formula & system & theory & remark & migration barrier of the Be interstitial or interstitialcy (along [-101]) [eV] & migration barrier of the Be interstitial or interstitialcy (along [1-21]) [eV] \\
\hline
diffusive transport of beryllium along the Rh(111)/TiN(111) coincidence interface (TiN terminated by Ti) & commensurate 16:13 interface supercell, rotated 13.9°, TiN strained -0.4%/-0.4% & DFT-r2SCAN & this method missed its lab check; an idealized interface & 1.62 & 1.62 \\